Calculated properties

Task: estimate the DFT-r2SCAN result for the Mg_Cu + B_i defect complex in Cu (Fm$\bar{3}$m) (supercell of 108 sites, pair distance 4.07 Å, 1 shared host neighbour, B with 6 neighbouring Cu).
Answer: shortest B-Cu interatomic distance 1.93 Å